1. RbPuSnCl6 [P312]: r2SCAN+U magnitude of the Pu spin magnetic moment with spin-orbit coupling 4.56 μB, total spin moment (SOC included) 4.86 μB per formula unit
2. Tl2SnAs2Se6 [P-3]: r2SCAN+rVV10 modulus of the arsenic nuclear quadrupole coupling e²Qq/h 121 MHz, highest As NQR frequency 60.3 MHz, Vzz at the Se nucleus -32.1 ×10²¹ V/m², quadrupole asymmetry parameter for selenium 0.97
3. Rh2Ga [I4/mmm]: DFT-r2SCAN average atomic basin volume of rhodium from Bader analysis 15.4 Å³, average atomic basin volume of gallium from Bader analysis 10.3 Å³
4. TlMgTiCl6 [Cc]: r2SCAN+U+rVV10 formation energy -1.82 eV atom⁻¹